Experimentally, Fe2O3 (α, R-3c) has a formation enthalpy of -824.25 kJ/mol (298 K). When Fe2O3 (Ia-3) is calculated with DFT-HSE06, the E_f is -1.7 eV per atom.
When ScS2H (I41md, tetragonal) is calculated with HSEsol, the net spin moment is 0.0 Bohr magnetons per atom.
When intermetallic PaCoSn (F-43m, cubic) is calculated with DFT-HSE06, the calculated bandgap is 0.9 eV.
We ran DFT-HSE06 on Ca2AgTaO6 (P21/m) and found that its calculated minimum direct energy gap is 1.87 eV and its calculated electronic band gap E_g with SOC included is 1.67 eV.